{"formula": "M'-yttrium tantalate", "sg": "P2/c, monoclinic", "case": "V(O)", "xc": "r2SCAN, against HSE06's band edges", "O vacancy's donor level below the conduction-band bottom [eV]": 1.89, "defect's acceptor level, above the valence-band top [eV]": 4.92, "defect's deepest level, from the nearer band edge [eV]": 1.89}
{"formula": "HfZrO4", "sg": "P-4m2", "case": "O vacancy", "xc": "r2SCAN, against HSE06's band edges", "O vacancy's donor level below the conduction-band bottom [eV]": 1.31}
{"formula": "rhombohedral perovskite lanthanum aluminate", "case": "V(O)", "xc": "r2SCAN, against HSE06's band edges", "O vacancy's donor level below the conduction-band bottom [eV]": 1.37, "defect's deepest level, from the nearer band edge [eV]": 1.81}
{"formula": "Zr3GeO8", "sg": "P-43m", "case": "O vacancy", "xc": "r2SCAN, against HSE06's band edges", "O vacancy's donor level below the conduction-band bottom [eV]": 1.59, "defect's deepest level, from the nearer band edge [eV]": 2.20}
{"formula": "HfSnO4", "sg": "Cmmm", "case": "O vacancy", "xc": "r2SCAN, against HSE06's band edges", "O vacancy's donor level below the conduction-band bottom [eV]": 1.60, "defect's deepest level, from the nearer band edge [eV]": 1.60, "defect's acceptor level, above the valence-band top [eV]": 4.09}